First-principles data

Compound	Symmetry	Method	Remark	Maximum zone-center phonon frequency (no LO-TO splitting) [cm⁻¹]
HfWTi3C5	R3m	PET-OMAD-S (machine-learned potential)	without LO-TO splitting	712